At the HSE06 level, HfAuCu4 (space group F-43m) (under biaxial strain of +2% in the (001) plane, other dimensions fixed) shows a lowest zone-centre optic mode frequency (negative when imaginary) of 83.08 cm-1. According to r2SCAN, Cs2LaBiTe4 (space group P2/m) has a ΔH_f of -1.25 eV/atom. At the HSE06 level, CsRb2Ir3S6 (space group Cm) shows a cell volume per atom of 21.5 Å3/atom. At the PET-OMAD-S (machine-learned potential) level, CaMg2La (space group Fm-3m) (remark: without LO-TO splitting) shows a highest Γ-point phonon frequency of 201 cm-1. At the LDA level, Ca4SeSF4 (space group C2/m) (remark: doubtful) shows a hole effective mass m_h* harmonically averaged over directions of 0.953 m0. At the MACE-MPA-0 (machine-learned potential) level, Ba3Sc2ZrSO8 (space group C2/m) shows a shear modulus (VRH average) of 52.38 GPa, a modulus of elasticity (Hill average) of 136.5 GPa, a highest Gamma-point phonon wavenumber of the calculated cell of 685.5 cm-1, a Hill-averaged Poisson ratio of 0.303, a longitudinal wave velocity of the polycrystalline aggregate of 5.969 km s⁻¹ and a S-wave velocity of the polycrystalline material of 3.174 km s⁻¹. At the r2SCAN level, Zn8S3Se5 (space group R3m) shows a cell volume per atom of 21.5 Å3/atom. According to PBEsol, Y3RuZn2 (space group P4/mmm) (remark: without LO-TO splitting) has a highest Γ-point phonon frequency of 197 cm-1.